First-principles data

According to the RPA on the bulk modulus (on r2SCAN's orbitals), Hf3Cu4 [I4/mmm] has a B0 (RPA) of 143 GPa.
At the the RPA on the bulk modulus (on r2SCAN's orbitals) level, HgCd2Se2S [Cmc21] shows a B0 (RPA) of 53.6 GPa.
At the the RPA on the bulk modulus (on r2SCAN's orbitals) level, Sn3Te2S [P-3m1] shows a B0 (RPA) of 50 GPa.
At the the RPA on the bulk modulus (on r2SCAN's orbitals) level, In4As3Te [I-42m] shows a B0 (RPA) of 47.1 GPa.
At the the RPA on the bulk modulus (on r2SCAN's orbitals) level, Hf4BN3 [Pm-3m] shows a B0 (RPA) of 256 GPa.
According to the RPA on the bulk modulus (on r2SCAN's orbitals), Hf2Al4C5 [R-3m] has a B0 (RPA) of 194 GPa.
At the the RPA on the bulk modulus (on r2SCAN's orbitals) level, Sr3Ga2O6 [I4/mmm] shows a B0 (RPA) of 129 GPa.
According to the RPA on the bulk modulus (on r2SCAN's orbitals), Bi6O8S [R-3] has a B0 (RPA) of 28.6 GPa.